We ran r2SCAN with HSE06 band edges on interstitial Ag in Ag2Ta4O11 in R-3c (in equilibrium with the phases into which the crystal would decompose) and found that its energy of formation for net charge +1 with the electron chemical potential at the VBM is -0.65 eV.
When a native O interstitial (O_{i}) in PdGeO4 in C2/m (in equilibrium with the phases into which the crystal would decompose) is calculated with r2SCAN+rVV10 with HSE06 band edges, the energy of formation for net charge +2 with the electron chemical potential at the VBM is 0.33 eV and the energy of formation for net charge +1 with the electron chemical potential at the VBM is 0.80 eV.
When a native N interstitial (N_{i}) in Ti3O3N2 in Cmcm (in equilibrium with the phases into which the crystal would decompose) is calculated with r2SCAN with HSE06 band edges (remark: further charges may be stable), the energy of formation for net charge +3 with the electron chemical potential at the VBM is -1.98 eV, the energy of formation for net charge +2 with the electron chemical potential at the VBM is -0.26 eV and the energy of formation for net charge -1 with the electron chemical potential at the VBM is 4.26 eV.
When a native Ta interstitial (Ta_{i}) in β-TaON (in the growth that favours it most) is calculated with r2SCAN with HSE06 band edges (remark: further charges may be stable), the energy of formation for net charge +3 with the electron chemical potential at the VBM is -2.13 eV and the energy of formation for net charge +2 with the electron chemical potential at the VBM is 0.01 eV.
We ran r2SCAN with HSE06 band edges on O-site C (C_{O}) in bronze-phase TiO2 (site 4i at 0.26 0 0.15, in the growth that favours it most) (remark: further charges may be stable) and found that its energy of formation for net charge +4 with the electron chemical potential at the VBM is -8.11 eV.
We ran r2SCAN with HSE06 band edges on Ba-site La (La_{Ba}) in V2Ba3O8 in R-3m (site 6c at 0 0 0.21, in the growth that favours it most) (remark: further charges may be stable) and found that its energy of formation for net charge +1 with the electron chemical potential at the VBM is -3.26 eV and its energy of formation for net charge 0 with the electron chemical potential at the VBM is 0.96 eV.
When Nb-site Ta (Ta_{Nb}) in Nb2O14S3 in Pna21 (site 4a at 0.06 0.12 0, in the growth that favours it most) is calculated with r2SCAN with HSE06 band edges, the energy of formation for net charge +1 with the electron chemical potential at the VBM is -1.47 eV and the energy of formation for net charge 0 with the electron chemical potential at the VBM is -0.04 eV.
We ran r2SCAN with HSE06 band edges on Ti-site Al (Al_{Ti}) in Ti4Ag2O9 in C2/m (site 4i at 0.3 0 0.61, in equilibrium with the phases into which the crystal would decompose) (remark: further charges may be stable) and found that its energy of formation for net charge 0 with the electron chemical potential at the VBM is 0.51 eV and its energy of formation for net charge -1 with the electron chemical potential at the VBM is 1.26 eV.
We ran r2SCAN with HSE06 band edges on a native Ta interstitial (Ta_{i}) in wolframite TaInO4 (in the growth that favours it most) (remark: further charges may be stable) and found that its energy of formation for net charge +2 with the electron chemical potential at the VBM is -1.99 eV.
We ran r2SCAN with HSE06 band edges on a S-on-N antisite defect (S_{N}) in Y4N2S3 in Pnnm (in the growth that favours it most) (remark: further charges may be stable) and found that its energy of formation for net charge +1 with the electron chemical potential at the VBM is -1.11 eV and its energy of formation for net charge 0 with the electron chemical potential at the VBM is 0.96 eV.
We ran r2SCAN with HSE06 band edges on Nb-site Co (Co_{Nb}) in NbLuO4 in P2/c (in the growth that favours it most) (remark: further charges may be stable) and found that its energy of formation for net charge +1 with the electron chemical potential at the VBM is 1.36 eV, its energy of formation for net charge 0 with the electron chemical potential at the VBM is 2.44 eV, its energy of formation for net charge -1 with the electron chemical potential at the VBM is 4.20 eV, its energy of formation for net charge -2 with the electron chemical potential at the VBM is 6.59 eV and its energy of formation for net charge -3 with the electron chemical potential at the VBM is 10.10 eV.
When V on Mg's site in MgCd3O4 in Pmmm (in the growth that favours it most) is calculated with r2SCAN with HSE06 band edges (remark: further charges may be stable; Its formation energy is below zero at every Fermi level, so either the crystal takes up this defect in bulk, or a competing phase that would limit it isn't listed), the energy of formation for net charge +3 with the electron chemical potential at the VBM is -4.15 eV and the energy of formation for net charge +2 with the electron chemical potential at the VBM is -3.30 eV.
We ran r2SCAN+rVV10 with HSE06 band edges on Nb-site Mo (Mo_{Nb}) in NbLiCl6 in R-3 (in the growth that favours it most) (remark: The perfect crystal gains by a distortion that a defect or a carrier set off in another calculation, so it is probably unstable at 0 K, and these numbers are for the undistorted form) and found that its energy of formation for net charge +1 with the electron chemical potential at the VBM is -0.61 eV, its energy of formation for net charge 0 with the electron chemical potential at the VBM is 0.99 eV, its energy of formation for net charge -1 with the electron chemical potential at the VBM is 3.28 eV and its energy of formation for net charge -2 with the electron chemical potential at the VBM is 6.41 eV.
When O-site Cl (Cl_{O}) in Ga5Lu3O12 in Ia-3d (in the growth that favours it most) is calculated with r2SCAN with HSE06 band edges, the energy of formation for net charge +1 with the electron chemical potential at the VBM is -1.19 eV.
We ran r2SCAN with HSE06 band edges on Ti-site Co (Co_{Ti}) in rhombohedral TiBaO3 (in the growth that favours it most) and found that its energy of formation for net charge 0 with the electron chemical potential at the VBM is 1.16 eV, its energy of formation for net charge -1 with the electron chemical potential at the VBM is 2.56 eV, its energy of formation for net charge -2 with the electron chemical potential at the VBM is 4.64 eV and its energy of formation for net charge -3 with the electron chemical potential at the VBM is 8.12 eV.
We ran r2SCAN with HSE06 band edges on Zn-site Mn (Mn_{Zn}) in BaZn2P2O8 in P21/c (site 4e at 0.43 0.07 0.71, in the growth that favours it most) and found that its energy of formation for net charge 0 with the electron chemical potential at the VBM is 0.14 eV.
When the N vacancy (V_{N}) in NbCa2N3 in C2/c (site 8f at 0.14 0.44 0.06, in the growth that favours it most) is calculated with r2SCAN with HSE06 band edges (remark: further charges may be stable), the energy of formation for net charge +3 with the electron chemical potential at the VBM is -2.89 eV and the energy of formation for net charge +2 with the electron chemical potential at the VBM is -2.35 eV.
We ran r2SCAN with HSE06 band edges on a Nb-on-Ga antisite defect (Nb_{Ga}) in NbGaBa2O6 in Fm-3m (in the growth that favours it most) (remark: further charges may be stable) and found that its energy of formation for net charge +2 with the electron chemical potential at the VBM is -6.58 eV, its energy of formation for net charge +1 with the electron chemical potential at the VBM is -2.70 eV, its energy of formation for net charge 0 with the electron chemical potential at the VBM is 1.25 eV and its energy of formation for net charge -1 with the electron chemical potential at the VBM is 5.25 eV.
When O-site Cl (Cl_{O}) in C9H7NO4Zn in C2/c (site 8f at 0.06 0.1 0.57, in equilibrium with the phases into which the crystal would decompose) is calculated with r2SCAN+rVV10 with HSE06 band edges, the energy of formation for net charge +1 with the electron chemical potential at the VBM is 0.29 eV.
When interstitial H in AlV3O9 in C2/c (in the growth that favours it most) is calculated with r2SCAN with HSE06 band edges, the energy of formation for net charge -1 with the electron chemical potential at the VBM is 4.09 eV.
We ran r2SCAN+rVV10 with HSE06 band edges on Te-site O (O_{Te}) in rhombohedral Sb2Te3 (site 3a at 0 0 0, in the growth that favours it most) (remark: further charges may be stable) and found that its energy of formation for net charge 0 with the electron chemical potential at the VBM is 1.35 eV and its energy of formation for net charge -2 with the electron chemical potential at the VBM is 1.76 eV.
We ran r2SCAN with HSE06 band edges on a Sn-on-Hf antisite defect (Sn_{Hf}) in SnHf3O8 in P2 (site 1c at 0.5 0.5 0, in the growth that favours it most) (remark: further charges may be stable) and found that its energy of formation for net charge 0 with the electron chemical potential at the VBM is -0.03 eV.
When a Ga-on-Sr antisite defect (Ga_{Sr}) in GaSr2SbO6 in I4/m (in the growth that favours it most) is calculated with r2SCAN with HSE06 band edges (remark: further charges may be stable), the energy of formation for net charge +1 with the electron chemical potential at the VBM is 0.51 eV.
We ran r2SCAN with HSE06 band edges on W-site Mo (Mo_{W}) in monoclinic WO3 in P21/c (site 4e at 0.47 0.53 0.72, in the growth that favours it most) and found that its energy of formation for net charge +2 with the electron chemical potential at the VBM is -1.29 eV, its energy of formation for net charge 0 with the electron chemical potential at the VBM is 0.05 eV, its energy of formation for net charge -1 with the electron chemical potential at the VBM is 3.26 eV and its energy of formation for net charge -2 with the electron chemical potential at the VBM is 6.46 eV.